DFT results

| Formula | Symmetry | Theory | ε1 at 633 nm | Dielectric loss factor ε″ at 633 nm wavelength |
|---|---|---|---|---|
| Cu3As | Pm-3m | DFT (r2SCAN) | -3.7 | 9.8 |
| C3 Nb4 S1 | P6_3/mmc, No. 194 | DFT (r2SCAN) | -8.1 | 29 |
| Au2 Mg1 Sc2 | P4/mbm, No. 127 | DFT (r2SCAN) | -5.3 | 16 |
| Au2 Nb3 Ti3 | R32, No. 155 | DFT (r2SCAN) | -13 | 31 |
| La2BiSb4 | P-4m2 | r2SCAN+rVV10 | 5.0 | 16 |
| Al9 Cu2 La1 | I4_1/amd, No. 141 | DFT (r2SCAN) | -26 | 26 |
| NdCo2P2 | I4/mmm | DFT (r2SCAN) | 2.3 | 12 |
| Ca2 Ir3 Zr1 | P6_3/mmc, No. 194 | DFT (r2SCAN) | -1.2 | 22 |
| Mg1 Sb2 Sr1 | Pnma, No. 62 | r2SCAN+rVV10 | 5.2 | 8.1 |
| Al2 Fe1 Rh4 Zn1 | P4/mmm, No. 123 | DFT (r2SCAN) | 5.8 | 24 |
| Al1 Ni3 Zn2 | P4/mmm, No. 123 | DFT (r2SCAN) | -7.0 | 12 |
| Al3 Ga1 Zn1 | P2_1/m, No. 11 | DFT (r2SCAN) | -54 | 18 |
| Be13 Pr1 | Fm-3c, No. 226 | DFT (r2SCAN) | 3.1 | 15 |
| S6 Ta3 Te2 W1 | Imm2, No. 44 | r2SCAN+rVV10 | 9.5 | 3.5 |
| Co3 Th7 | P6_3mc, No. 186 | DFT (r2SCAN) | -15 | 29 |
| Ti4NbNi4P4 | I4/m | DFT (r2SCAN) | 3.3 | 18 |
| Cu1 Pd4 Sc1 | C2/m, No. 12 | DFT (r2SCAN) | 0.81 | 26 |
| C5 La4 Ni3 | C2/m, No. 12 | DFT (r2SCAN) | 0.37 | 14 |
| Ni1 Sb2 Zr2 | P6_3/mmc, No. 194 | DFT (r2SCAN) | 5.4 | 17 |
| Ga4 La1 Y3 | P4/mmm, No. 123 | DFT (r2SCAN) | -3.7 | 30 |
| Hf1 Mg1 Pd1 Rh1 | F-43m, No. 216 | DFT (r2SCAN) | -2.8 | 6.9 |
| La4 N2 O1 | R-3m, No. 166 | r2SCAN+rVV10 | -1.9 | 4.3 |
| Al1 Cu1 Ga1 Ti1 | Pmmm, No. 47 | DFT (r2SCAN) | 5.7 | 17 |
| Hf4 Sn1 Te5 | C2/m, No. 12 | r2SCAN+rVV10 | 5.1 | 13 |